Computed values

- Cd4S2SeTe (P3m1): SCAN (remark: doubtful: the gap is so narrow that the bands may be inverted) average electron effective mass 0.09 m_e
- Ga2TeSe (R3m): DFT-LDA (remark: doubtful: the gap is so narrow that the bands may be inverted) average electron effective mass 0.08 m_e
- NaGaF4 (I-4m2): GGA-PBE average electron effective mass 0.62 m_e
- GeSi2N4 (Pm), +1.5% biaxial strain in the (100) plane, other dimensions held: GFN1-xTB (tight binding) average electron effective mass 0.79 m_e
- Sr6SiGeO2 (Imm2): GGA-PBE (remark: doubtful: the gap is so narrow that the bands may be inverted) average electron effective mass 0.09 m_e
- Ga4Al4NP7 (Cm): rev-vdW-DF2 (remark: doubtful: the gap is so narrow that the bands may be inverted) average electron effective mass 0.15 m_e
- In2GaAlSe6 (Cm): GGA-PBEsol average electron effective mass 0.14 m_e
- tungsten dioxide (WO2), isolated sheet: DFT-LDA average electron effective mass 0.37 m_e
- GeSiN2 (P3m1): optB88-vdW average electron effective mass 0.53 m_e
- NaY2FeO6 (R-3), +3% uniaxial strain along [0001]: PBEsol+U (remark: doubtful) average electron effective mass 2.19 m_e
- YScAlN3 (Imm2), +3.6% uniaxial strain along [001], other dimensions held: r²SCAN average electron effective mass 0.35 m_e
- HgZn5Te6 (Cm): MS2 average electron effective mass 0.08 m_e
- HfZr3O8 (Amm2), -3% biaxial strain in the (001) plane, other dimensions held: vdW-DF-cx average electron effective mass 0.88 m_e
- RbLaO2 (R-3m): GGA-PBE average electron effective mass 0.67 m_e
- B1 cesium hydride: rSCAN average electron effective mass 0.46 m_e
- Pb5Se2Te3 (C2/m): r²SCAN (remark: doubtful) average electron effective mass 0.16 m_e